Calculated properties

A (010) slab of OsTe2 (osmium ditelluride) in Pnnm (t_film = 9.6 Å) was studied in MACE-MPA-0 (machine-learned potential), where its specific surface energy equals 0.78 J m⁻².
Within r2SCAN, the (0001) Zn6RuCa2 surface in P-3m1 (t_film = 17.4 Å) is found to have a specific surface energy of 0.86 J m⁻².
Within HSE12s, the (10-10) Al2In3Ti3 surface in P-62m (t_film = 12.8 Å) (remark: doubtful: it includes the strain energy of another functional's geometry) is found to have a specific surface energy of 1.39 J m⁻².
Within HSE06, the (110) zinc-blende beryllium oxide surface (t_film = 5.4 Å) is found to have a specific surface energy of 1.50 J m⁻².